DFT results

## Y3CuAl5 (P-62m)
DFT (LDA) results
E_f: -0.53 eV/atom

## CuAu-ordered GaAlAs2 (P-4m2), at 4 GPa
DFT (r2SCAN) results
lowest q = 0 optical phonon frequency ν_opt (minus sign if imaginary): 88.54 cm^-1
directionally averaged lattice thermal conductivity κL at 300 K: 49.46 W/m·K
lattice thermal conductivity perpendicular to the c axis at 300 K: 51.06 W/m·K
average lattice thermal conductivity of the isotopically pure crystal at 300 K: 50.30 W/m·K
measured: Al0.5Ga0.5As (alloy, F-43m) at ambient pressure: thermal conductivity = 11 W/(m K) (alloy)

## Ga2Te5 (I4/m)
rSCAN results
remark: doubtful: it includes the strain energy of another functional's geometry
E_f: -0.30 eV/atom

## Cs₂TiSe₃ (No. 63), +2% biaxial strain in the (010) plane
SG4 results
E(ε) − E(0): 3.044 meV/atom
average in-plane stress (σxx + σyy)/2 (tensile > 0): 0.753 GPa

## Ca2RhCuGa (Imm2)
DFT (r2SCAN) results
D(E) averaged from about 0.2 eV below to about 0.2 eV above EF: 0.469 states/eV per atom

## MoRu₃Al₂ (No. 123)
DFT (PBEsol) results
lowest q = 0 optical phonon frequency ν_opt (minus sign if imaginary): 121.2 cm^-1

## Y₃AsTe₂ (No. 164), +0.75% biaxial strain in the (0001) plane
DFT (r2SCAN) results
lattice parameter a: 4.279 Å
lattice constant c: 10.58 Å
crystal density: 5.910 g/cm^3
mean nearest-neighbour (NN) spacing: 2.981 Å
smallest first-neighbour distance of arsenic: 2.885 Å
maximum distance from As to its first-shell neighbors: 2.885 Å

## RbCaSbBr6 (P312)
hybrid DFT (HSE06) results
E_f: -1.53 eV/atom